Computed values

According to SCAN, GeSi4 (space group R3m) (+3% uniaxial strain along [0001]) has a harmonic mean of the directional hole effective masses of 0.200 mₑ.
At the WC level, YGaN₂ (space group R3̄m) (keeping the ScGaN₂ lattice) shows a harmonic mean of the directional hole effective masses of 0.692 mₑ.
At the DFT (r2SCAN) level, Mg3ZnGe2Si2N8 (space group P1) shows a harmonic mean of the directional hole effective masses of 1.534 mₑ.
According to GLLB-SC, W₃MoS₄Se₄ (space group P3m1) (-1% (0001) biaxial strain) has a harmonic mean of the directional hole effective masses of 0.834 mₑ.
According to GLLB-SC, tetragonal CaTiO3 (space group I4/mcm) (-2% uniaxial strain along [110]) (remark: doubtful) has a harmonic mean of the directional hole effective masses of 1.380 mₑ.
According to DFT-PBE, 10H-ZnS (-1.6% (0001) biaxial strain) has a harmonic mean of the directional hole effective masses of 0.424 mₑ, a ΔE vs. the undeformed cell of 5.222 meV atom⁻¹ and a mean in-plane stress (negative in compression) of -2.478 GPa. Measurements on unstrained ZnS (wurtzite, P63mc) find a hole mass of 0.6 m_e.
According to PBE+D3, perovskite KZnF3 (space group Pm-3m) (+2% uniaxial strain along [001]) (remark: doubtful) has a harmonic mean of the directional hole effective masses of 1.115 mₑ.
At the DFT-PBEsol level, Te₂P₂O₉ (space group Cc) (uniaxial strain ∥ [100]: +1%) shows a harmonic mean of the directional hole effective masses of 2.428 mₑ, a ΔE vs. the undeformed cell of 0.410 meV atom⁻¹ and a uniaxial normal stress (compression negative) of 1.135 GPa.
According to PBE+D3(BJ), SbAsF₆ (space group Pm) ([100], [010] shear strain component = +1.8%) has a harmonic mean of the directional hole effective masses of 2.125 mₑ, a ΔE vs. the undeformed cell of -0.100 meV atom⁻¹ and a τ_shear of 0.148 GPa.
According to PBE+D3(BJ), wurtzite-derived ZnSiN₂ (uniaxial strain ∥ [010]: +1.5%) has a harmonic mean of the directional hole effective masses of 1.157 mₑ, a ΔE vs. the undeformed cell of 1.932 meV atom⁻¹ and a uniaxial normal stress (compression negative) of 4.068 GPa.
At the RPBE level, CaSc2SnO6 (space group R-3) shows a harmonic mean of the directional hole effective masses of 2.801 mₑ.
At the r²SCAN+D3(BJ) level, Sn₅S₃Se₇ (space group P3m1) shows a harmonic mean of the directional hole effective masses of 0.580 mₑ.
According to rSCAN, Sr₂AlNbO₆ (space group P4/mmm) (-3% (100) biaxial strain) (remark: doubtful) has a harmonic mean of the directional hole effective masses of 1.262 mₑ.
At the r²SCAN+rVV10 level, brannerite-type CdV₂O₆ shows a harmonic mean of the directional hole effective masses of 1.126 mₑ.
At the DFT-PBE level, Ga₄AlN₅ (space group Cm) shows a harmonic mean of the directional hole effective masses of 0.411 mₑ.
According to vdW-DF-C09, Sr₂TiSnO₆ (space group P4/mmm) (4 GPa) (remark: doubtful) has a harmonic mean of the directional hole effective masses of 1.242 mₑ.
According to vdW-DF-cx, BaSrTi₂O₆ (space group Pm) ((100) biaxial strain, ε_∥ = +1.6%, ε_⊥ = 0) has a harmonic mean of the directional hole effective masses of 1.232 mₑ.
According to PBEsol+U, SrCeO₃ (space group P3m1) (-3% (0001) biaxial strain) (remark: doubtful) has a harmonic mean of the directional hole effective masses of 3.053 mₑ.
At the DFT-PBE level, Ba₂SnTiO₆ (space group P4/mmm) (-3% (001) biaxial strain) (remark: doubtful) shows a harmonic mean of the directional hole effective masses of 1.387 mₑ and a ΔE vs. the undeformed cell of 25.38 meV atom⁻¹.
According to optB88-vdW, CdGe₂Br₆ (space group P3̄m1) has a harmonic mean of the directional hole effective masses of 1.651 mₑ.
According to DFT-PBEsol, InGaZnO₄ (space group R3m) (uniaxial strain ∥ [112̄0]: -2%) (remark: doubtful) has a harmonic mean of the directional hole effective masses of 0.999 mₑ.
According to PBE+D3, K₅PH₂ (space group P4/mmm) has a harmonic mean of the directional hole effective masses of 1.134 mₑ.
At the DFT (r2SCAN) level, K₂TiCl₆ (space group P2₁/c) (remark: doubtful) shows a harmonic mean of the directional hole effective masses of 2.038 mₑ.
According to DFT (r2SCAN), MgZn2O3 (space group P3m1) (at 16 GPa) (remark: doubtful) has a harmonic mean of the directional hole effective masses of 0.780 mₑ.